Simulation summary

## a 4-atom Re cluster on a free monolayer of MoS2, with one top S in 16 missing, lowest form found, unreacted with the surface
rev-vdW-DF2 results
remark: the same calculation in r2SCAN+rVV10 missed its lab check; rests on an intact structure that is metastable against reacting with the surface
E_f/atom, referenced to the bulk metal: 2.59 eV
binding energy per atom relative to free atoms (positive = bound): 5.49 eV